{"formula": "tetragonal Tl2CuNiF6", "sg": "P4/mmm, tetragonal", "case": "neutral F vacancy (V_{F}) (next to 1 Cu and 1 Ni), cell size N_atoms = 30", "xc": "r2SCAN meta-GGA", "remark": "not the ground state", "mean outward relaxation of the nearest neighbours around the defect [angstrom]": 0.039, "largest displacement of a host atom [angstrom]": 0.103}
{"formula": "VPd2Au2", "sg": "I4/mmm", "xc": "optB88-vdW", "D(E) averaged from about 0.2 eV below to about 0.2 eV above E_F [states/eV per atom]": 0.872}
{"formula": "orthorhombic LaCrS3 (010) surface", "sg": "Pnma, orthorhombic", "case": "3.8 Å thick film", "xc": "r²SCAN+rVV10", "IP [eV]": 5.31}
{"formula": "OII-hafnium dioxide", "case": "Au-on-Hf substitution (Au_{Hf}), 1 of 8 replaced", "xc": "DD-RSH-CAM", "remark": "doubtful", "calculated largest energy gap near the Fermi level [eV]": 2.682, "experiment": "undoped HfO2 (amorphous): band gap = 5.7 eV (electron energy loss spectroscopy)"}
{"formula": "rhombohedral Pd3CuSe6", "sg": "R3, rhombohedral", "case": "Ni-on-Pd substitution (Ni_{Pd}) (site 1 of 3), 1 of 12 replaced", "xc": "optB86b-vdW", "remark": "doubtful: it includes the strain energy of another functional's geometry", "substitution energy E_sub [eV]": 0.00}
{"formula": "trigonal SnSi4C3Ge2", "sg": "P3m1, trigonal", "case": "neutral Si-on-Ge antisite (Si_{Ge}) (site 2 of 2), 30-atom cell, chemical potentials of the pure elements", "xc": "DFT (PBEsol)", "formation energy E_f [eV]": -0.23}
{"formula": "orthorhombic Pb2Sb2O4ICl", "sg": "Amm2, orthorhombic", "xc": "MS0", "harmonic mean of the directional hole effective masses [m_e]": 2.220, "ΔH_mix relative to PbSbO2I (Cmcm) and PbSbO2Cl (Cmcm) [meV atom⁻¹]": 12.91}
{"formula": "ThFe2Ge2", "sg": "I4/mmm", "case": "(101) surface, 11.3 Å film", "xc": "r2SCAN meta-GGA", "D(E) averaged from about 0.2 eV below to about 0.2 eV above E_F [states/eV per atom]": 0.529, "spin polarization near E_F [%]": -28.01, "largest local magnetic moment (spin contribution) [Bohr magnetons]": 2.616}